DFT results

Calculations on the transition state of the gas-phase protolysis PtF6 + CH3SH → Pt(CH3S)F5 + HF (triplet path, step 2 of 2) with ωB97X-D3(BJ) yield an interatomic distance R(Pt-F) for the bond cleaved during the reaction of 2.45 Å, a Mayer bond order for the platinum–fluorine bond that undergoes cleavage in the reaction of 0.20, an interatomic distance R(H-S) for the bond cleaved during the reaction of 3.44 Å, a Mayer bond order for the hydrogen–sulfur bond that undergoes cleavage in the reaction of 0.00, a r_Pt–S (bond formed during the reaction) of 2.62 Å and a platinum-sulfur bond order from Mayer analysis for the bond that the reaction forms of 0.36.